Simulation summary

Formula, Method, TS C···Si distance (bond cleavage) [Å], Magnitude of the imaginary frequency at the transition state in the rigid-slab approximation [1/cm], net charge on the adsorbate at the saddle point (Bader partitioning) [e], Change in forward activation energy on including zero-point energy [eV]
the reaction SiCH3* → CH3* + Si* on Co/Si-terminated CoSi2(110), rev-vdW-DF2, 2.80, 49, -0.03, -0.04